With r²SCAN, we obtain for AgAu5 (P4/mmm) an ε2 at 3 eV excluding the intraband (Drude) term of 7.6 and an ε2 at 5 eV excluding the intraband (Drude) term of 4.4.
Calculations on Sr2MgNi4Sn3 (P-4m2) with r²SCAN yield an ε2 at 0.5 eV excluding the intraband (Drude) term of 72, an ε2 at 0.75 eV excluding the intraband (Drude) term of 36, an ε2 at 1 eV excluding the intraband (Drude) term of 25, an ε2 at 1.25 eV excluding the intraband (Drude) term of 18, an ε2 at 1.5 eV excluding the intraband (Drude) term of 18 and an ε2 at 2 eV excluding the intraband (Drude) term of 10.
Calculations on CaPtAu3 (Cmcm) with r²SCAN yield an average interband contribution to Im(ε) in the 800–2500 nm range of 26.
Calculations on LaYPt4 (F-43m) with r²SCAN yield an EFG Vzz (La) of 0.00 ×10²¹ V/m² and an EFG Vzz (Y) of 0.00 ×10²¹ V/m².